InGaZnO4 (amorphous, quench rate = 3 K/ps), O atom (bonded to 4 In; 2.65 Å from the defect) at an O vacancy holding one H (charge -1; as H on metal; the missing O was bonded to 2 In and 1 Zn; nearest metals Zn at 1.4 Å, Ga at 1.5 Å, In at 2.4 Å, Zn at 2.9 Å and Zn at 3.5 Å) by HSE06 on r2SCAN geometries (remark: such values missed their lab check; a learned potential made the glass; metals trap two of the electrons, and in HSE06 such forms are almost never as stable as charge +1) -> electric quadrupole coupling constant C_Q of the O-17 nucleus -2.41 MHz